Formula	Space group	System	Functional	Result
monoclinic AlGaIn₂N₄	Pm	-	DFT-PBEsol	length of lattice vector a 5.409 Å; b-axis length 3.314 Å; c-axis lattice parameter 5.797 Å; mass density 6.112 g/cm^3; average distance from each atom to its closest neighbor 1.972 Å; conventional-cell β 90.06 degrees
monoclinic SnCdGe₂O₇	C2	under uniaxial strain of -2% in the [100] direction	DFT (r2SCAN)	length of lattice vector a 6.774 Å; b-axis length 8.737 Å; c-axis lattice parameter 4.899 Å; mass density 5.719 g/cm^3; average distance from each atom to its closest neighbor 1.816 Å; min. O–1NN distance 1.742 Å
tetragonal ZnHg₂Te₃	I4̄m2	-	DFT-PBEsol	length of lattice vector a 4.495 Å; c-axis lattice parameter 19.16 Å; mass density 7.285 g/cm^3; average distance from each atom to its closest neighbor 2.732 Å
trigonal Zn₄S₃Se	P3m1	-	DFT-PBE	length of lattice vector a 3.898 Å; c-axis lattice parameter 25.51 Å; mass density 4.321 g/cm^3; average distance from each atom to its closest neighbor 2.370 Å